compound  space group  case  theory  remark  result
hydroxylated α-Al2O3(0001) surface with 15.3 bridging OH groups per nm²  -  ordered monolayer of the aminosilane C16H34F3NSi (O-H* + R-SiMe2(NMe2) → O-SiMe2R* + HNMe2, R = 12,12,12-trifluorododecyl), 2.56 molecules per square nanometre, with 2 in the computational cell  rev-vdW-DF2  this kind of calculation missed its lab check; such tilts were far too large  mean chain tilt from the substrate normal 59 °
free-standing rutile (P42/mnm) TiO2(110) slab with 4 cation layers  -  2×1 cell with per-face substitution 1 × (3 O ⟶ 2 N), 38 Å² cell area  r2SCAN+rVV10  not checked against measurements  ECN of cation layer 1 from each surface, averaged over the two sides 4.5; ECN of cation layer 2 from each surface, averaged over the two sides 5.8
MoH2(EtCp)2 adsorbed on Mo(110) precovered with 9.1 O per nm²  -  1.75 nm² of surface per periodic cell  rev-vdW-DF2  this method missed its lab check on clean surfaces; an adsorbate's ring lies on the surface, and has nearly left its metal  E_ad (negative = bound) -3.55 eV
amorphous In-Ga-Zn oxide (In:Ga:Zn = 5:1:3)  -  O atom (bonded to 3 In and 1 Zn; 3.84 Å from the defect) at interstitial H (charge +1; as a hydroxyl; nearest metals Zn at 2.4 Å, Zn at 2.5 Å, Zn at 2.5 Å, In at 2.6 Å and In at 2.7 Å)  HSE06 on r2SCAN geometries  such values missed their lab check; a learned potential made the glass; the structure isn't a minimum in HSE06; includes a lasting rearrangement of the glass  ¹⁷O NMR quadrupolar coupling parameter C_Q -2.86 MHz
LaAlO3 in the amorphous state  -  one N2 molecule  r2SCAN on r2SCAN+rVV10 geometries  not checked against measurements; a learned potential made the glass; in some cells a lower path may be missing, or the gas only turns or shifts at the saddle, or one of the path's saddles is unconfirmed, so the barrier may be too low, or what the saddle joins is unconfirmed, or the barrier is only a lower bound for its path, or counted from a lower form of the glass, or the top is approximate, as no saddle converged  diffusion energy barrier ΔE_diff (top of the easiest pathway through the glass, with the lowest-energy site as zero), median value for 5 cells 2.33 eV
GaN  -  Fe at an interstitial site, lowest-energy state along the hop path  DFT (r2SCAN)  a rival form or path lies close; not checked against measurements  Ω_rel for q = +1 with E_F at the valence-band maximum 15.7 Å3; relaxation volume at charge +1, Fermi level at the bottom of the conduction band 21.4 Å3
polar Pca2_1 Hf0.5Zr0.5O2(001) slab between the (111) faces of two platinum electrodes shorted together  -  8 cation layers, ordered cation arrangement, fcc platinum pseudomorphic to the film, single ferroelectric domain, abrupt junctions, P relative to centrosymmetric cubic fluorite  PBEsol with a finer k-mesh on r2SCAN+rVV10 geometries  the same calculation in r2SCAN+rVV10 missed its lab check; the electrode is strained by up to 5.7%; an electrode reconstructed; includes any change in the interface's bonding  Φ_n(P away from electrode) − Φ_n(P toward electrode) -0.39 eV
Ce_Zn-doped MgZnO2 (Pmc21) at 12.5% site fraction, 2.6×10²¹ Ce/cm³  -  ordered alloy phase, periodic dopants in the neutral charge state, lattice vectors of the r2SCAN-relaxed undoped host  DFT (r2SCAN)  not checked against measurements  mean lattice strain Δa/a on cell relaxation 1.542 %; relative change in the a lattice constant if the cell were allowed to relax 1.299 %; relative change in the b lattice constant if the cell were allowed to relax 2.145 %; c-axis lattice strain upon cell relaxation 1.181 %; fractional lattice constant change divided by dopant number density 5.82 Å3; computed E_g(strained) − E_g(unstrained) for the dopant-induced lattice strain alone -0.150 eV
V2N  P-31m  vacancy-mediated Bi diffusion, replacing vanadium, with a vanadium-site vacancy as its partner  RPBE on r2SCAN geometries  not checked against measurements; activation energies built on it missed their lab check  migration barrier within the (001) plane 3.53 eV; upper-bound activation energy for migration in three dimensions 3.76 eV; maximum saddle-point energy of the dopant-moving jumps, with the lowest dopant–vacancy pair as zero 2.81 eV
amorphous SiO2 with 4.1 OH per nm²  -  etch step (*O)3SiF + HCl(g) + H2O(g) → (*O)2SiClF + *OH + H2O(g) (HCl breaking the Si-O back bond, with H2O as the proton's relay), at the Si that starts bonded to F at 1.58, O at 1.60, O at 1.61 and O at 1.63 Å, whose 1.63 Å bond breaks, 1.45 nm² cell  HSE06-D3(BJ)//r2SCAN+rVV10 with a ωB97M-V cluster correction  r2SCAN+rVV10 missed its lab check on barriers; a lower path may exist; one patch of a glass that a learned potential made; one site of one small amorphous model; the reference surface relaxed to a lower form; the surface is metastable, as it has a lower form  transition-state energy relative to the separated reactants 0.24 eV
hexagonal La2O3  P-3m1  Cr at the La position, charge -1, spin 2, about C1 symmetry, nucleus: O with 1 Cr at 2.05 Å and 3 La at 2.36 to 2.38 Å, 2.05 Å from the atom with the most spin  r2SCAN on HSE06 geometries  in a test radical the isotropic part was over 25% off the all-electron value  ¹⁷O Fermi contact term -0.10 MHz; ¹⁷O anisotropic HFCC A_aniso (A∥ = A_iso + 2A_aniso) 1.06 MHz
reaction H2* → 2 H* on Si-terminated MnP-type RhSi(011) (axes b < a < c) precovered with 8.8 Cl per nm²  -  1.58 nm² of surface per periodic cell  optB88-vdW//rev-vdW-DF2  the same calculation in rev-vdW-DF2 missed its lab check on clean surfaces' barriers; it binds differently on the clean surface  change in transition-state energy from the clean surface, with both energies relative to the gas -0.19 eV
amorphous Ga-Zn oxide (Ga:Zn = 2:1)  -  Ga atom (with a share of the trapped electrons; neighbours O at 1.86, 1.94 and 1.95 Å; nearest metal Ga at 2.53 Å; 1.42 Å from the defect) at an O vacancy with one H 2.6 Å away (charge -1; as H on metal; the missing O was bonded to 3 Ga; the metals nearest to the vacant site are Ga at 1.4 Å, Ga at 1.6 Å, Ga at 2.2 Å, Ga at 3.4 Å and Zn at 3.4 Å)  HSE06 ΔSCF on r2SCAN geometries  not checked against measurements; a learned potential made the glass; metals trap two of the electrons; without the cell's charged background, about 0.2 eV higher per unit of positive charge  Ga 2p binding energy relative to the average for gallium in the defect-free film -0.53 eV
monoclinic ZrO2  -  Al at the Zr position next to Si at the Zr position, charge 0, spin 1/2, about C1 symmetry, nucleus: Zr with 7 O at 2.04 to 2.36 Å, 2.16 Å from the atom with the most spin  PBEsol on HSE06 geometries  a lower, rearranged state exists; the isotropic part is numerically unsure by about 3 MHz; the isotropic part lacks core polarization  isotropic ⁹¹Zr HFCC 7.10 MHz
amorphous mixed oxide of indium, gallium and zinc in the atomic proportions 1:1:2  -  O atom (bonded to 2 In and 1 Ga; 3.68 Å from the defect) at interstitial H (charge +1; as a hydroxyl; nearest metals In at 2.7 Å, In at 2.8 Å, Zn at 2.9 Å, Zn at 2.9 Å and Ga at 3.1 Å)  LAK on r2SCAN geometries  such values missed their lab check; a learned potential made the glass  ¹⁷O NMR quadrupolar coupling parameter C_Q 4.74 MHz
TiCp2(NH) adsorbed on N/Ti-terminated TiN(100)  -  -  rev-vdW-DF2  this method missed its lab check  ΔE_form (ref. Ti(s), CH4(g), NH3(g), H2(g)) 8.15 eV